Computed values

HfO2 [Pca21], polar orthorhombic structure, axes b < c < a, in tension along [100], other stresses relaxed | HSE06 on r²SCAN geometries (remark: on a coarse k-mesh that may miss the band edges) | band gap (at r2SCAN's highest stress): 6.23 eV
cadmium sulphide [F-43m, cubic], (111) cleavage, interlayer spacing 2.54 Å at the cut, Cd termination on one face and S on the other | DFT (r2SCAN) (remark: on a k-mesh that may miss the band edges) | theoretical band gap (at a rigid opening of 0.15 Å): 1.44 eV | theoretical band gap (at a rigid opening of 0.3 Å): 1.23 eV | theoretical band gap (at a rigid opening of 0.45 Å): 0.97 eV | theoretical band gap (at a rigid opening of 0.6 Å): 0.70 eV | theoretical band gap (at a rigid opening of 0.8 Å): 0.33 eV | theoretical band gap (at a rigid opening of 1.05 Å): 0.00 eV